TbAl2Si2 (terbium aluminum silicide) (space group No. 164); DFT (r2SCAN); temperature coefficient of resistivity at 300 K 0.39 % per K; resistivity ρ at T = 77 K 2.1 μΩ·cm; electrical resistivity ρ at 300 K of a 8 nm wire oriented along the most favourable of the three axes 21 μΩ·cm; current-weighted electron mean free path at 300 K 12 nm; transport relaxation time τtr (Drude model, 300 K) 14 fs; Wiedemann–Franz estimate of κe at T = 300 K 48 W/(m K)
DyRu4B4 (space group I41/acd); DFT (PBEsol); temperature coefficient of resistivity at 300 K 0.41 % per K; resistivity ρ at T = 77 K 18 μΩ·cm; electrical resistivity ρ at 300 K of a 8 nm wire oriented along the most favourable of the three axes 140 μΩ·cm; current-weighted electron mean free path at 300 K 1.3 nm; transport relaxation time τtr (Drude model, 300 K) 6.4 fs; Wiedemann–Franz estimate of κe at T = 300 K 5.0 W/(m K)
Zr2CN (space group R-3m); DFT (r2SCAN); temperature coefficient of resistivity at 300 K 0.48 % per K; resistivity ρ at T = 77 K 0.79 μΩ·cm; electrical resistivity ρ at 300 K of a 8 nm wire oriented along the most favourable of the three axes 27 μΩ·cm; current-weighted electron mean free path at 300 K 8.8 nm; transport relaxation time τtr (Drude model, 300 K) 9.1 fs; Wiedemann–Franz estimate of κe at T = 300 K 58 W/(m K)
CaBe2Ge2-type LaIr2Si2; DFT (r2SCAN); temperature coefficient of resistivity at 300 K 0.36 % per K; resistivity ρ at T = 77 K 8.3 μΩ·cm; electrical resistivity ρ at 300 K of a 8 nm wire oriented along the most favourable of the three axes 46 μΩ·cm; current-weighted electron mean free path at 300 K 3.3 nm; transport relaxation time τtr (Drude model, 300 K) 6.5 fs; Wiedemann–Franz estimate of κe at T = 300 K 15 W/(m K)